DFT results

alpha-Bi₂Se₃, Hf incorporated on the Bi sublattice by r2SCAN+rVV10 with HSE06 band edges + a hydrogenic model with r2SCAN's band mass (remark: spin-orbit coupling matters here, and is left out; less sure for a partly filled d or f shell; this method missed its lab check) → E(0/+1) - E_VBM 0.81 eV, E_CBM - E(0/+1) 0.00 eV
low-density non-crystalline InGaZnO₄ (mass density 4.75 g/cm³), O atom (bonded to 1 In and 2 Ga; 3.68 Å from the defect) at an O vacancy holding one H (charge -1; as H on metal; the missing O was bonded to 3 In; nearest metals In at 1.7 Å, In at 1.7 Å, In at 2.2 Å, Zn at 3.1 Å and Zn at 3.3 Å) by DFT (r2SCAN) (remark: not checked against measurements; a learned potential made the glass; it may ionize in a larger cell; metals trap two of the electrons, and in HSE06 such forms are almost never as stable as charge +1; without the cell's charged background, about 0.2 eV higher per unit of positive charge; with the core hole its sign may differ) → O 1s BE shift (initial state only) vs. mean O BE of the defect-free film -0.30 eV, O 1s BE shift (initial state only, same atom, defective minus pristine) -0.25 eV
wurtzite GaN in P6₃mc, W incorporated on the Ga sublattice, charge +1, spin 1, about C3v symmetry, nucleus: N with 3 Ga at 1.98 Å and 1 W at 2.03 Å, 2.03 Å from the atom with the most spin by hybrid DFT (HSE06) → isotropic ¹⁴N hfcc -2.90 MHz, dipolar hyperfine coupling T of ¹⁴N (A∥ = A_iso + 2T) -1.09 MHz, e²Qq/h (¹⁴N) -0.22 MHz, η 0.00, net unpaired spin inside the atomic Voronoi polyhedron 0.087 electrons, l = 0 projected spin population in the atom's PAW sphere -0.002 electrons
regular Si atom (as a self-trapping site) near the interface of La-doped HfO2/SiO2 on Si(001), 2.0 Å into amorphous SiO₂ from interface 4, the lower (001) face of Si against SiO₂, site bonded to 4 O by hybrid DFT (HSE06) (remark: one site in one model; shallow levels aren't counted) → single stable charge state over the full range of EF in the Si gap 0.00 e
m-HfO₂(001), aminated, with bridging NH₂ and bridging OH densities of 3.8 and 3.8 per nm² respectively, band of the rock of CH3 bonded to Si (mixed with the antisymmetric Si-C stretch of CH3 bonded to Si; the 2nd highest in wavenumber of 3 such; 2 modes per cell) at the reacting site after the step N-H* + SiMe3(NMe2) → N-SiMe3* + HNMe2, cell covering 1.1 square nanometres by DFT (PBEsol) (remark: such values missed their lab check in r2SCAN+rVV10; the product may have lower forms) → intensity-weighted band centre (harmonic) 724 cm-1
tetragonal WB by r2SCAN + SOC + Boltzmann transport (remark: the same calculation in r2SCAN missed its lab check) → ρph along the a axis at 673 K 36.6 μΩ·cm, ρph along the c axis at 673 K 53.5 μΩ·cm, direction-averaged phonon-limited resistivity at 673 K 40.9 μΩ·cm
single Pt atom adsorbed at the B step edge (triangular microfacet) of Ti(0001) by RPBE → adatom energy at the step bottom relative to the terrace -0.236 eV
antipolar Pbca-HfO₂ with 6.25% of the host cations replaced by barium and 3.12% of the oxygen sites left vacant to compensate, in-plane cell vectors of the polar phase's (001) plane scaled by -2% biaxial strain, own orientation of lowest energy, one special quasi-random Hf₃₀Ba₂O₆₂ cell by r2SCAN+rVV10 → volume per cation 33.52 Å^3, mean biaxial stress (tension positive) -0.1 GPa
pristine copper (100) substrate, Si atom (in H8NSi3; bonded to 3 H and N) of reacted trisilylamine (split into H8NSi3 (on Cu) and H (on Cu)), adsorbed at a surface density of 0.99 × 10¹⁴ per cm² by r2SCAN ΔSCF on r2SCAN+rVV10 geometries (remark: its lab check passed, but had no case like this; other products may be lower) → Si 2p3/2 binding energy (referenced to the Fermi level, calibrated to one measured line) 101.12 eV
YAG (Al₅Y₃O₁₂) in Ia3̄d, Rh incorporated on the Y sublattice by r2SCAN with HSE06 band edges → highest stable defect charge state 2 e, lowest stable charge state q -2 e
In3AlAs4 in P-43m, Sr on Al's site, an ordered alloy, in the growth that favours it most, with chemical potentials relative to the elements of -2.61 eV for Sr and -1.1 eV for Al by r2SCAN+rVV10 with HSE06 band edges (remark: not converged with the cell's size; not checked against measurements) → defect formation energy at the valence band maximum (q = -1) 2.68 eV, formation energy with the Fermi level at midgap 2.17 eV
cubic BAs, Ti incorporated on the B sublattice, Q = -1 e, N_unpaired = 2, Ti shifted off the lattice site (quasi-interstitial with adjacent vacancy), free-carrier scattering omitted, N_defect = 1 x 10^20 cm^-3 by PBEsol (partly with r2SCAN force constants) + T-matrix and Boltzmann transport (remark: the same calculation in r2SCAN missed its lab check on dopants that give free carriers; leaves out scattering by the defect's spin or reorientation; from a small supercell, whose images affect the defect strongly; sensitive to a small gap between the defect's levels) → phonon thermal conductivity at 300 K with mean free paths limited to 20 nm by boundary scattering 13.1 W/m·K, phonon thermal conductivity at 300 K with mean free paths limited to 100 nm by boundary scattering 24.6 W/m·K, phonon thermal conductivity at 300 K with mean free paths limited to 1000 nm by boundary scattering 39.5 W/m·K
non-crystalline In–Ga–Zn oxide with [In]:[Ga]:[Zn] = 5:1:3, O atom (bonded to 1 In, 1 Ga and 1 Zn; 3.99 Å from the defect) at interstitial H (charge +1; as a hydroxyl; nearest metals Zn at 2.3 Å, Zn at 2.4 Å, Zn at 2.6 Å, In at 2.8 Å and Zn at 3.0 Å) by DFT (r2SCAN) (remark: not checked against measurements; a learned potential made the glass; without the cell's charged background, about 0.2 eV higher per unit of positive charge; with the core hole its sign may differ) → O 1s BE shift (initial state only) vs. mean O BE of the defect-free film -0.02 eV, O 1s BE shift (initial state only, same atom, defective minus pristine) 0.26 eV
H⁺ release from aqueous [Fe(C₂H₃O₂)(H₂O)₅]⁺ to form dissolved [Fe(C₂H₃O₂)(OH)(H₂O)₄], ligand, in any protonation state: acetate by PBE0-D3(BJ)/SMD//B3LYP-D4 with 12 explicit outer waters (remark: the same calculation in ωB97M-V/SMD missed its lab check; the method's mean absolute error on like measurements is 2.2 log units; a structure keeps a stray imaginary mode) → acid dissociation exponent at 25 °C 8.1
non-crystalline In–Ga–Zn oxide with [In]:[Ga]:[Zn] = 2:1:2, In atom (with a share of the trapped electrons; neighbours O at 2.11, 2.18 and 2.25 Å; nearest metal In at 2.89 Å; 4.06 Å from the defect) at interstitial H (charge -1; as a hydroxyl; nearest metals Zn at 2.4 Å, In at 2.5 Å, Zn at 2.7 Å, In at 2.9 Å and In at 3.0 Å) by r2SCAN ΔSCF (remark: not checked against measurements; a learned potential made the glass; it may ionize in a larger cell; metals trap two of the electrons, and in HSE06 such forms are almost never as stable as charge +1; without the cell's charged background, about 0.2 eV higher per unit of positive charge) → ΔEB(In 3d) with respect to the pristine-film In average -0.49 eV
reaction H2* + I* → HI* + H* on Si-terminated ZrSi2(021) (axes c < a < b) by rev-vdW-DF2 (remark: this method missed its lab check) → ETS − EIS, with the reactants adsorbed separately as the initial state 1.41 eV
bare CoSi2(111), ending in a Si-Co-Si trilayer, ordered monolayer of the phosphonic acid C4H11O3P (R-PO(OH)2 → RPO3H* + ½ H2, R = butyl), 3.28 molecules per nm², 2 per cell by BEEF-vdW on rev-vdW-DF2 geometries (remark: this kind of calculation missed its lab check; such changes were mostly too negative; a proton has passed between the heads, so the equation gives their average form; includes a rearrangement of the surface) → coating-induced work function change -2.53 eV
the reaction Ti(N(CH3)2)3(Cp)* → Ti(CH3NCH2)(N(CH3)2)2(Cp)* + H* on Si-terminated C54-TiSi2(111) precovered with 4.4 I per nm², 1.82 nm² cell by RPBE//rev-vdW-DF2 (remark: it binds differently on the clean surface) → change in apparent activation energy relative to the clean surface, both measured from the gas phase 0.22 eV
cyclo[C(CHCH)CHCHCHCH]* → CHCHCHCHCCHCH* on Rh(100) by RPBE//rev-vdW-DF2 → barrier height from the adsorbed reactant to the transition state 1.07 eV
non-crystalline In–Ga–Zn oxide with [In]:[Ga]:[Zn] = 10:1:1, In atom (neighbours O at 2.05, 2.07, 2.08 and 2.13 Å; nearest metal In at 3.19 Å; 2.28 Å from the defect) at an O vacancy (charge +2; the missing O was bonded to 4 In; nearest metals In at 2.3 Å, In at 2.5 Å, In at 2.5 Å, In at 3.1 Å and In at 3.6 Å) by DFT (r2SCAN) (remark: not checked against measurements; a learned potential made the glass; without the cell's charged background, about 0.2 eV higher per unit of positive charge; with the core hole its sign may differ) → In 1s BE shift (initial state only) vs. mean In BE of the defect-free film 0.76 eV, In 1s BE shift (initial state only, same atom, defective minus pristine) 0.76 eV
Mo in Im3̄m, Ru-O pair (Ru on Mo's site and interstitial O), 108 atoms in the defect-free supercell by DFT (r2SCAN) → Ru–O distance in the lowest-energy configuration found 4.84 Å
Li/Ti co-doped zinc-blende AlN (8.33% Li and 16.7% Ti, as fractions of cation sites), σ = 0, single SQS configuration, Al₃₆Ti₈Li₄N₄₈ by DFT-LDA (remark: not checked against measurements) → a-axis lattice constant 4.388 Å
non-crystalline In–Ga–Zn oxide with [In]:[Ga]:[Zn] = 1:3:6, O atom (bonded to 2 Ga and 1 Zn at 1.83 to 1.99 Å), defect-free, melt-quenched sample 7 by DFT (r2SCAN) (remark: such values missed their lab check; a learned potential made the glass) → C_Q (e²qQ/h) of ¹⁷O 5.37 MHz, quadrupole asymmetry parameter η 0.76
the gas-phase oxidative addition CoCl2 + CH4 → CoH(CH3)Cl2 by ωB97X-D3(BJ) (remark: spin-contaminated; a species has a lower, rearranged form) → carbon–hydrogen distance across the broken bond in the product 2.59 Å, Mayer bond order (MBO) of the cleaved C–H bond in the product 0.02, length of the newly formed Co–C bond in the product 1.91 Å, Co-C Mayer BO (bond formed, product) 0.94, length of the newly formed Co–H bond in the product 1.42 Å, Co-H Mayer BO (bond formed, product) 0.88